First-principles data

Formula, System, Functional, Remark, "log10 of the forward prefactor in s⁻¹ at 250 °C, with the adsorbed state as the initial state", log10(k/s⁻¹) from the adsorbed state at 250 °C
bare W(110), "reaction SiH3(NiPr2) → SiH3* + NiPr2* (SiH3(NiPr2) = (diisopropylamino)silane) at a full inhibitor layer of butanethiol (bound by BuSH → C4H9S* + ½ H2; 6.1 per nm²), less one molecule per cell,, 1.48 nm² cell, gas at 10 Pa", transition-state theory on r2SCAN+rVV10, "not checked against measurements; from a constrained structure, not a true saddle; the reference layer relaxed to a lower form; with estimated vibrations", 12.0, -25.4
bare Ru(10-10), "reaction [C5H14NSi]* + Ru(EtCp)2 → EtCp* + [C5H14NSi]Ru(EtCp)* (Ru(EtCp)2 = bis(ethylcyclopentadienyl)ruthenium) at a full inhibitor layer of (dimethylamino)trimethylsilane (bound by SiMe3(NMe2) → SiC5H14N* + ½ H2; 2.2 per nm²), 0.92 nm² cell, gas at 10 Pa", transition-state theory on r2SCAN+rVV10, "not checked against measurements; from a constrained structure, not a true saddle; its electronic state is in doubt; r2SCAN+rVV10's magnetism here may be an artefact; with estimated vibrations", 13.6, -30.1
amorphous SiO2 with 4.1×10¹⁴ OH/cm², "reaction O-[C3H9Si]* + Ru(EtCp)(NC4H4) → O-Ru(NC4H4)* + [C3H9Si]EtCp (Ru(EtCp)(NC4H4) = (ethylcyclopentadienyl)(pyrrolyl)ruthenium) at a full inhibitor layer of (dimethylamino)trimethylsilane (bound by SiMe3(NMe2) + H* → SiC3H9* + C2H7N; 2.8 per nm²), at a gas pressure of 10 Pa, in a 1.45 nm² simulation cell", transition-state theory on r2SCAN+rVV10, "not checked against measurements; from a constrained structure, not a true saddle; one patch of a glass that a learned potential made; the slab has a lower form; with estimated vibrations", 12.1, -31.3
Si(100)-(2×1) with Cl-Si-Si-Cl surface dimers (one Cl per dimer atom), "reaction MoCl5 → MoCl4* + Cl* (opening one of the surface's Si-Si bonds), at a gas pressure of 10 Pa, in a 1.18 nm² simulation cell", transition-state theory on r2SCAN+rVV10, this method missed its lab check on sticking probabilities; a spin crossing wasn't calculated; an upper limit; with estimated vibrations, 11.1, -4.7
bare Cu(111), "reaction HfCp(NMe2)3 → Hf(C5H5)(NMe2)2* + NMe2* (HfCp(NMe2)3 = (cyclopentadienyl)tris(dimethylamido)hafnium) at a full inhibitor layer of isopropanol (bound by iPrOH → C3H7O* + ½ H2; 3.4 per nm²), 1.48 nm² cell, gas at 10 Pa", transition-state theory on r2SCAN+rVV10, "not checked against measurements; the inhibitors move aside, over an unknown barrier; with estimated vibrations", 9.8, -12.8
amine-functionalized monoclinic HfO2(001) bearing 3.8 bridging NH2 and 3.8 bridging OH groups per square nanometer, "reaction N-H* + Ru(EtCp)2 → N-Ru(EtCp)* + EtCpH (Ru(EtCp)2 = bis(ethylcyclopentadienyl)ruthenium), at a gas pressure of 10 Pa, in a 1.06 nm² simulation cell", transition-state theory on r2SCAN+rVV10, this method missed its lab check on sticking probabilities; crowded by its periodic images; the slab has a lower form; with estimated vibrations, 13.1, -10.3
clean tungsten-terminated WC(0001), "reaction Ru(dmbd)(CO)3 → Ru(dmbd)(CO)2* + CO* (Ru(dmbd)(CO)3 = tricarbonyl(2,3-dimethylbutadiene)ruthenium), at a gas pressure of 10 Pa, in a 0.88 nm² simulation cell", transition-state theory on r2SCAN+rVV10, this method missed its lab check on sticking probabilities; a lower path may exist; other bonds change too, 13.2, 5.3
"(0001) surface of wurtzite CoO bearing 5.7 bridging OH groups per square nanometre, representing cobalt native oxide", "reaction HfCl4 → HfCl3* + Cl* at a full inhibitor layer of butylphosphonic acid (bound by BuPO3H2 → PC4H10O3* + H*; 2.8 per nm²), at a gas pressure of 10 Pa, in a 1.40 nm² simulation cell", transition-state theory on r2SCAN+rVV10, "not checked against measurements; a higher saddle may lie on the way; from a constrained structure, not a true saddle; with estimated vibrations", 13.6, 8.5
β-Si3N4(0001) with 6.0 Cl and 6.0 NH per nm², "reaction N-H* + HfCl4 → N-HfCl3* + HCl, 1.50 nm² cell, gas at 10 Pa", transition-state theory on r2SCAN+rVV10, this method missed its lab check on sticking probabilities; a lower path may exist; with estimated vibrations, 11.8, -22.8
bare Mo(110), "reaction Ta(NtBu)(NMe2)3 → C10H26N4Ta* + H* (by C-H scission; Ta(NtBu)(NMe2)3 = (tert-butylimido)tris(dimethylamido)tantalum) at a full inhibitor layer of aniline (bound by aniline → C6H6N* + ½ H2; 2.6 per nm²), 1.54 nm² cell, gas at 10 Pa", transition-state theory on r2SCAN+rVV10, not checked against measurements; an unconfirmed saddle; with estimated vibrations, 9.7, -7.0
bare TiN(100), "reaction SiMe2(nOct)(NMe2) → SiMe2(nOct)* + NMe2* (SiMe2(nOct)(NMe2) = (dimethylamino)dimethyl(octyl)silane), 1.78 nm² cell, gas at 10 Pa", transition-state theory on r2SCAN+rVV10, this method missed its lab check on sticking probabilities; crowded by its periodic images; with estimated vibrations, 12.6, -1.5
"bare TaN(100), cubic phase, distorted", "reaction Ru(dmbd)(CO)3 → RuC9H10O3* (in which its C bonds to the surface's N; Ru(dmbd)(CO)3 = tricarbonyl(2,3-dimethylbutadiene)ruthenium), at a gas pressure of 10 Pa, in a 1.54 nm² simulation cell", transition-state theory on r2SCAN+rVV10, this method missed its lab check on sticking probabilities; a structure isn't fully relaxed; includes a rearrangement of the surface; its electronic state is in doubt; the adsorbed molecule has a nearly broken bond; the ideal slab's distortion is peculiar to this cell; with estimated vibrations, 13.6, -1.4
"amorphous TiO2 at an OH density of 4.1 nm⁻², with the O-Ru(C5H5)* product of RuCp2 + O-H* → O-Ru(C5H5)* + CpH", "reaction Ru(C5H5)* + H2 → RuH* + CpH, at a gas pressure of 10 Pa, in a 1.46 nm² simulation cell", transition-state theory on r2SCAN+rVV10, not checked against measurements; a higher saddle may lie on the way; includes a rearrangement of the surface; one patch of a glass that a learned potential made; the adsorbed and transition states count from slightly different forms of the surface; the reference surface relaxed to a lower form; with estimated vibrations, 12.9, -0.1
"model native oxide of Mo: a-MoO3, 4.1 OH nm⁻²", "reaction C6H11* + H2O → C6H12O + H* at a full inhibitor layer of 3-hexyne (bound by hexyne + H* → C6H11*; 2.7 per nm²), at a gas pressure of 10 Pa, in a 1.46 nm² simulation cell", transition-state theory on r2SCAN+rVV10, this method missed its lab check on layers' densities and losses; a higher saddle may lie on the way; an unconfirmed saddle; one patch of a glass that a learned potential made; with estimated vibrations, 13.2, -4.7
clean (111) facet of Rh, "reaction HfCl4 → HfCl3* + Cl* at a full inhibitor layer of butanethiol (bound by BuSH → C4H9S* + ½ H2; 7.0 per nm²), at a gas pressure of 10 Pa, in a 0.99 nm² simulation cell", transition-state theory on r2SCAN+rVV10, "not checked against measurements; a surface atom is drawn up, over an unknown barrier; from a constrained structure, not a true saddle; r2SCAN+rVV10's magnetism here may be an artefact; the top may be a constrained point on the way into the layer; with estimated vibrations", 12.1, -41.9
amorphous Al2O3 with 7.2 OH per nm², "reaction [C6H6N]* + InMe3 → Me* + [C6H6N]InMe2 (InMe3 = trimethylindium) at a full inhibitor layer of aniline (bound by aniline + OH* → C6H6N* + H2O; 4.5 per nm²), 1.11 nm² cell, gas at 10 Pa", transition-state theory on r2SCAN+rVV10, not checked against measurements; one patch of a glass that a learned potential made; the slab has a lower form; with estimated vibrations, 9.1, -10.3